First-principles data

formula & space group & system & method & result \\
\hline
vacancy-ordered double perovskite SnCs$_{2}$I$_{6}$ & - & uniaxially strained by -2% along [111] & DFT (PBE) & strain-induced change in total energy 0.735 meV atom⁻¹; uniaxial stress (tension positive) -0.241 GPa \\
PbCdCs$_{2}$Br$_{6}$ & #123 & (100) in-plane biaxial strain of +1.5% & r2SCAN meta-GGA & strain-induced change in total energy 2.616 meV atom⁻¹; average in-plane normal stress (+ tensile, − compressive) 0.783 GPa \\
Sn$_{2}$GeSeTe$_{2}$ & #156 & (0001) in-plane biaxial strain of +0.5% & DFT-LDA & strain-induced change in total energy 0.348 meV atom⁻¹; average in-plane normal stress (+ tensile, − compressive) 0.408 GPa \\
In2Al2As2SbP & Pm & -2% biaxial strain in the (100) plane & PET-OMAD-S+D3(BJ) (machine-learned potential) & strain-induced change in total energy 5.201 meV atom⁻¹; average in-plane normal stress (+ tensile, − compressive) -1.668 GPa \\
Ni5AuZn6 & Pmmm & +1% uniaxial strain along [100] & PET-OMat-S (machine-learned potential) & strain-induced change in total energy 0.253 meV atom⁻¹; uniaxial stress (tension positive) 0.661 GPa \\
rutile (TiO$_{2}$) & - & (001) in-plane biaxial strain of -2% & DFT (PBEsol) & strain-induced change in total energy 10.55 meV atom⁻¹; average in-plane normal stress (+ tensile, − compressive) -7.910 GPa \\
Zn$_{3}$CdMg$_{2}$O$_{6}$ & #146 & uniaxially strained by +1.2% along [0001] & PET-OMat-S (machine-learned potential) & strain-induced change in total energy 0.620 meV atom⁻¹; uniaxial stress (tension positive) 1.310 GPa \\
MgO & #225 & uniaxially strained by -1.5% along [111] & rigid-ion Morse (force field) & strain-induced change in total energy 1.740 meV atom⁻¹; uniaxial stress (tension positive) -3.861 GPa \\